First-principles data

Within r2SCAN, an In atom (neighbours O at 2.10, 2.12, 2.13, 2.31 and 2.41 Å; H at 1.82 Å; nearest metal Zn at 3.11 Å; 1.82 Å from the defect) at interstitial H (charge -1; as H on metal; nearest metals In at 1.8 Å, In at 2.0 Å, In at 2.9 Å, In at 2.9 Å and In at 3.0 Å) in amorphous oxide of In and Zn in the atomic ratio 1:1 (remark: not checked against measurements; a learned potential made the glass; usually not the lowest form at this charge; without the cell's charged background, about 0.2 eV higher per unit of positive charge; with the core hole its sign may differ) is found to have an initial-state ΔBE(In 1s) vs. the In mean in the defect-free film of -0.29 eV and a ΔEB(In 1s, initial state) with respect to the same site in the defect-free cell of -0.41 eV.
An In atom (bonded to 5 O and 1 H; to 6 O without the defect; 2.25 Å from the defect) at an O vacancy holding two H (charge +2; as one H on metal and a hydroxyl; the missing O was bonded to 4 In; nearest metals In at 2.0 Å, In at 2.3 Å, In at 2.4 Å, In at 3.0 Å and In at 3.7 Å) in amorphous-phase In2O3 was studied in r2SCAN (remark: not checked against measurements; a learned potential made the glass; without the cell's charged background, about 0.2 eV higher per unit of positive charge; with the core hole its sign may differ), where its initial-state ΔBE(In 1s) vs. the In mean in the defect-free film equals 0.44 eV and its ΔEB(In 1s, initial state) with respect to the same site in the defect-free cell equals 0.28 eV.